Simulation summary

amorphous LaAlO3, one Ar atom, at one cell's bottleneck, in a ring of 5 Al and 5 O atoms, centred 1.63 Å from the nearest atom of the undisturbed glass, closest contact Ar to O 2.51 Å by transition-state theory on r2SCAN+rVV10 (remark: not checked against measurements; a learned potential made the glass; bonds of the glass change; one of the path's saddles is unconfirmed, so the barrier may be too low; uncertain by an order of magnitude or more; a real film may be far more permeable) → log10 of the permeability in mol/(m s Pa) (that cell's, dilute gas, 25 °C) -70.4, log10 of the permeability in mol/(m s Pa) (that cell's, dilute gas, 200 °C) -49.7, log10 of the permeability in mol/(m s Pa) (that cell's, dilute gas, 400 °C) -39.2
GeO2 in non-crystalline form, one HF molecule, closest guest–host pair H···O at 2.35 Å, in one cell's bottleneck centred 3.02 Å from the nearest atom of the glass without the guest by transition-state theory on r2SCAN+rVV10 (remark: not checked against measurements; a learned potential made the glass; may hold only below about 10^1 Pa; a lower path may be missing; uncertain by an order of magnitude or more; a real film may be far more permeable) → log10 of the permeability in mol/(m s Pa) (that cell's, dilute gas, 25 °C) -8.9
MgSiO3 in non-crystalline form, one H2O molecule, closest guest–host pair H···O at 1.69 Å, in one cell's bottleneck centred 1.51 Å from the nearest atom of the glass without the guest by transition-state theory on r2SCAN+rVV10 (remark: not checked against measurements; a learned potential made the glass; may hold only below about 10^-10 Pa; for the intact gas, which may also react with the glass; the gas reacts beyond the saddle; one of the path's saddles is unconfirmed, so the barrier may be too low; a lower path may be missing; the top is approximate, as no saddle converged; uncertain by an order of magnitude or more; a real film may be far more permeable) → log10 of the permeability in mol/(m s Pa) (that cell's, dilute gas, 25 °C) -43.3
HfAl2O5 in non-crystalline form, one triplet O2 molecule, closest guest–host pair O···Al at 1.92 Å, in one cell's bottleneck centred 1.74 Å from the nearest atom of the glass without the guest by transition-state theory on r2SCAN+rVV10 (remark: not checked against measurements; a learned potential made the glass; bonds of the glass change; the search can miss sites where the gas takes an electron or reacts; for the intact gas, which may also react with the glass; what the saddle joins is unconfirmed; the gas is partly an ion, which semilocal DFT favours; some of the gas's spin passes to the glass; one of the path's saddles is unconfirmed, so the barrier may be too low; a lower path may be missing; the top is approximate, as no saddle converged; uncertain by an order of magnitude or more; a real film may be far more permeable) → log10 of the permeability in mol/(m s Pa) (that cell's, dilute gas, 25 °C) -88.5, log10 of the permeability in mol/(m s Pa) (that cell's, dilute gas, 200 °C) -61.7, log10 of the permeability in mol/(m s Pa) (that cell's, dilute gas, 400 °C) -48.1
GeSe2 in non-crystalline form, one H2O molecule, at one cell's bottleneck, in a ring of 10 Ge and 10 Se atoms, centred 2.46 Å from the nearest atom of the undisturbed glass, closest contact H to Se 2.33 Å by transition-state theory on r2SCAN+rVV10 (remark: not checked against measurements; a learned potential made the glass; one of the path's saddles is unconfirmed, so the barrier may be too low; uncertain by an order of magnitude or more; a real film may be far more permeable) → log10 of the permeability in mol/(m s Pa) (that cell's, dilute gas, 200 °C) -14.5, log10 of the permeability in mol/(m s Pa) (that cell's, dilute gas, 400 °C) -14.5